Compound; Symmetry; Method; Lowest optical phonon frequency at Γ (imaginary shown as negative) [1/cm]
zirconium tin platinum sulfide ZrSnPtS6; P3m1; rVV10; 25.91